DFT results

formula; symmetry; case; method; remark; result; expt.
Pd₂Ba₂CsSi₁₅; I4̄m2; -; Meep, on r2SCAN; -; "WGP ER (λ = 365 nm) 46.4 dB; wire grid polarizer transmission (365 nm) 61 %"; -
BiLaTeO₆; P2₁2₁2₁; -; r²SCAN; -; bulk modulus B 81 GPa; -
CaB2O4; P63; -; r²SCAN; -; "modulus of elasticity in shear 89 GPa; elastic modulus 227 GPa"; -
BeYSi; P6̄m2; -; r²SCAN; -; "density ρ 3.97 g cm⁻³; energy relative to competing phases -57 meV/atom; cohesive energy Ec 4.90 eV per atom; N(EF) 0.39 per eV per atom"; -
Ti2V4C5; C2/m; -; r²SCAN; -; "density ρ 5.38 g cm⁻³; energy relative to competing phases -15 meV/atom; cohesive energy Ec 6.80 eV per atom; N(EF) 0.27 per eV per atom"; -
MoO₃; P4mm; -; HSE06; -; calculated band-gap energy 0.88 eV; MoO3 (α): band gap 3.0 eV (approximate, reported values vary from 2.7 to 3.2 eV)
Cu9Zn5; R-3m; (01-18) surface; r²SCAN; -; work function 4.61 eV; -
Cs₂Ni₂Se₃O₁₂; P2₁3; temperature: 300; r2SCAN+U; -; "4-phonon to total scattering rate ratio τ_4ph⁻¹/τ_tot⁻¹ for heat-carrying modes (phonon BTE, r2SCAN+U, 300 K) 11.5 %; MFP above which phonons contribute half of κL at 300 K from the Boltzmann transport equation with r²SCAN+U 32.1 nm"; -
Pt₂IrRa₆; C2/m; -; r²SCAN; -; "density ρ 7.42 g cm⁻³; energy relative to competing phases 29 meV/atom; cohesive energy Ec 3.48 eV per atom; N(EF) 0.46 per eV per atom"; -
FePrN₂; Cmcm; (130) slab; r²SCAN; 4f levels left out; valence band maximum below the vacuum level 2.99 eV; -
Os₈WTaHf₂Sc₄; P4/mmm; -; r²SCAN; -; volume per atom 16.2 Å3/atom; -
olivine-type SmNaGeO₄; -; -; HSE06; -; "density ρ 5.05 g cm⁻³; energy relative to competing phases -29 meV/atom"; SmNaGeO4 (Pna21): density 5.13 g/cm³ (single crystal, X-ray density, X-ray diffraction)